DFT results

| formula | symmetry | functional | remark | mixing enthalpy with respect to P63/mmc ScAs and P63/mmc TiAs [meV/atom] |
|---|---|---|---|---|
| Sc5Ti3As8 | Cm | BEEF-vdW | doubtful: it includes the strain energy of another functional's geometry | 36.19 |